Simulation summary

* Mo in Im$\bar{3}$m, Nb on Mo's site at the 1/2⟨111⟩ edge dislocation, b = 1/2⟨111⟩, ξ ∥ ⟨112⟩, (110) glide plane, defect repeated periodically every 7.7 Å along the line: RPBE on PBEsol geometries (remark: the same calculation in r2SCAN missed its lab check in other metals) segregation energy to the dislocation, sign chosen so that positive means attraction 0.29 eV
* Si in Fd$\bar{3}$m, Te on Si's site at the 30° Shockley partial, Burgers vector 1/6⟨112⟩, line along ⟨110⟩, glide plane (111), core structure: glide set, with its core atoms paired along the line, one defect per 15.4 Å of line: dielectric-dependent r2SCAN hybrid on r2SCAN geometries (remark: the same calculation in r2SCAN missed its lab check) E$_b$ to the dislocation (E$_b$ > 0 attractive), E$_F$ at midgap, q$_{core}$ = +1, q$_{bulk}$ = +2 0.52 eV
* Ge in Fd$\bar{3}$m, Ge vacancy at the perfect screw dislocation, Burgers vector 1/2⟨110⟩, line along ⟨110⟩, core structure: glide set, reconstructed with a double period, one defect per 16.1 Å of line: r2SCAN (remark: this method missed its lab check in Si; the clean dislocation would itself be charged; the clean core has a lower form) binding energy to the dislocation, positive if they attract, Fermi level 48% of the way up the gap, charge 0 at the core and -2 in the bulk 1.77 eV
* gallium arsenide (GaAs) in F$\bar{4}$3m, interstitial Ni at the As core of the 30° Shockley partial, Burgers vector 1/6⟨112⟩, line along ⟨110⟩, glide plane (111), core structure: glide set, with its core atoms paired along the line, one defect per 16.0 Å of line: dielectric-dependent r2SCAN hybrid on r2SCAN geometries (remark: the same calculation in r2SCAN missed its lab check in Si; includes the potential of a charged line, which depends on the cell) E$_b$ to the dislocation (E$_b$ > 0 attractive), E$_F$ at midgap, q$_{core}$ = -1, q$_{bulk}$ = 0 0.97 eV
* SiC in P6$_3$mc, B on Si's site at the Si core of the basal 90° Shockley partial, 4H polytype, Burgers vector 1/3⟨1-100⟩, line along ⟨11-20⟩, glide plane (0001), core structure: glide set, with the double-period reconstruction, one defect per 12.3 Å of line: r2SCAN (remark: this method missed its lab check in Si) defect–dislocation binding energy at E$_F$ = E$_V$ + 0.48 eV, positive for attraction 2.45 eV, defect–dislocation binding energy at E$_F$ = E$_V$ + 2.4 eV, positive for attraction 0.61 eV
* Rh in Fm$\bar{3}$m, W on Rh's site at the 1/2⟨110⟩ edge dislocation, b = 1/2⟨110⟩, ξ ∥ ⟨112⟩, (111) glide plane, defect repeated periodically every 9.3 Å along the line: RPBE on PBEsol geometries (remark: the same calculation in r2SCAN missed its lab check in other metals) segregation energy to the dislocation, sign chosen so that positive means attraction 0.23 eV
* gallium nitride (GaN) in P6$_3$mc, In on Ga's site at the threading screw (c-type) dislocation, [0001] Burgers vector, [0001] line, energetically preferred core among those found, defect–defect distance along the line 10.4 Å: r2SCAN (remark: this method missed its lab check in Si) defect–dislocation binding energy at E$_F$ = E$_V$ + 1.02 eV, positive for attraction 0.68 eV, defect–dislocation binding energy at E$_F$ = E$_V$ + 2.25 eV, positive for attraction 0.68 eV
* W in Im$\bar{3}$m, Sn on W's site at the 1/2⟨111⟩ screw dislocation, Burgers vector b = 1/2⟨111⟩, ξ = ⟨111⟩, linear defect density of 1 per 8.2 Å: PBEsol (remark: the same calculation in r2SCAN missed its lab check) segregation energy to the dislocation, sign chosen so that positive means attraction 0.80 eV